DFT results

Task: estimate the mBEEF result for TiSnPtS6 in Cm (remark: doubtful: it includes the strain energy of another functional's geometry).
Answer: formation energy from the elements -0.7 eV atom⁻¹

Q: What does hybrid DFT (HSE06) give for CrNi2S4 in P-1 (remark: not the ground state; doubtful: it includes the strain energy of another functional's geometry)?
A: The formation energy from the elements is -0.6 eV atom⁻¹.

Q: What does r2SCAN+D3(BJ) give for W3TiS8 in P-6m2 (remark: doubtful: it includes the strain energy of another functional's geometry)?
A: The formation energy from the elements is -1.1 eV atom⁻¹.

Task: estimate the DFT (r2SCAN) result for TaW2Pt in Fm-3m.
Answer: formation energy from the elements 0.2 eV atom⁻¹

Task: estimate the RPA@r2SCAN result for CO2 in P42/mnm.
Answer: formation energy from the elements -1.4 eV atom⁻¹

Task: estimate the hybrid DFT (HSE06) result for SrMgNi2Si2 in P-3m1 (remark: doubtful: it includes the strain energy of another functional's geometry).
Answer: formation energy from the elements -0.5 eV atom⁻¹

Q: What does r2SCAN+rVV10 give for NbWMoS6 in P3m1?
A: The formation energy from the elements is -1.1 eV atom⁻¹.

Q: What does DFT (r2SCAN) give for PbCd4SSe4 in R3m?
A: The formation energy from the elements is -0.7 eV atom⁻¹.

Task: estimate the DFT-PBEsol result for Fe5Ga3 in Cmmm.
Answer: formation energy from the elements -0.1 eV atom⁻¹

Q: What does DFT-PBEsol give for ZrNbGaC in P3m1?
A: The formation energy from the elements is -0.7 eV atom⁻¹.

Q: What does PET-MAD-S 1.6 (machine-learned potential) give for Nb4Au3 in P6/mmm?
A: The formation energy from the elements is 0.0 eV atom⁻¹.

Task: estimate the rev-vdW-DF2 result for C10H10AuN2Te8 in P-1.
Answer: formation energy from the elements 0.3 eV atom⁻¹

Task: estimate the DFT-PBEsol result for La3Mg5ScGa6 in F222.
Answer: formation energy from the elements -0.5 eV atom⁻¹

Q: What does RPA@r2SCAN give for Hf4Mo in R-3m?
A: The formation energy from the elements is 0.1 eV atom⁻¹.

Q: What does DFT (r2SCAN) give for W5Te8 in C2/m?
A: The formation energy from the elements is 0.1 eV atom⁻¹.

Q: What does DFT-PBEsol give for CsPdBr3 in P63/mmc?
A: The formation energy from the elements is -1.0 eV atom⁻¹.

Q: What does hybrid DFT (HSE06) give for SrRhO6I in P312 (remark: doubtful: two programs disagree under PBEsol)?
A: The formation energy from the elements is -1.3 eV atom⁻¹.

Q: What does DFT (r2SCAN) give for Y3Sc3B2N8 in R3m?
A: The formation energy from the elements is -1.0 eV atom⁻¹.

Q: What does MACE-MPA-0 (machine-learned potential) give for RbMgBiCl6 in P312?
A: The formation energy from the elements is -1.7 eV atom⁻¹.

Task: estimate the MACE-MPA-0 (machine-learned potential) result for ZrTa3CrN5 in R3m.
Answer: formation energy from the elements -1.0 eV atom⁻¹

Task: estimate the MACE-MPA-0 (machine-learned potential) result for MgTaRu2 in Fm-3m.
Answer: formation energy from the elements -0.4 eV atom⁻¹

Task: estimate the PET-OMat-S (machine-learned potential) result for MgHg6Se5Te2 in R3m.
Answer: formation energy from the elements -0.3 eV atom⁻¹

Q: What does HSE06+D3(BJ) give for C4H8N2Se4 in C2/m?
A: The formation energy from the elements is 0.1 eV atom⁻¹.

Task: estimate the DFT-PBEsol result for MnAlB in Cmmm.
Answer: formation energy from the elements -0.4 eV atom⁻¹

Q: What does BEEF-vdW give for Rh2Ni3 in Immm (remark: doubtful: it includes the strain energy of another functional's geometry)?
A: The formation energy from the elements is 0.1 eV atom⁻¹.

Q: What does DFT (LDA) give for Sn2Mg2SSe3 in P3m1 (remark: doubtful: it includes the strain energy of another functional's geometry)?
A: The formation energy from the elements is -0.7 eV atom⁻¹.

Task: estimate the SevenNet-l3i5 (machine-learned potential) result for NiAgBi4 in P4/mmm.
Answer: formation energy from the elements 0.0 eV atom⁻¹

Task: estimate the WC result for NbCu3 in Fm-3m.
Answer: formation energy from the elements 0.1 eV atom⁻¹

Task: estimate the AM05 result for CoIrPt4 in Cmmm (remark: doubtful: it includes the strain energy of another functional's geometry).
Answer: formation energy from the elements 0.0 eV atom⁻¹

Task: estimate the WC result for Ag2CuSbTe4 in I-42m (remark: doubtful: it includes the strain energy of another functional's geometry).
Answer: formation energy from the elements 0.0 eV atom⁻¹

Q: What does DFT (LDA) give for Si2BiO3 in Cmcm?
A: The formation energy from the elements is -1.1 eV atom⁻¹.

Task: estimate the DFT (r2SCAN) result for Al3Ga3N3P2As in P1.
Answer: formation energy from the elements -0.6 eV atom⁻¹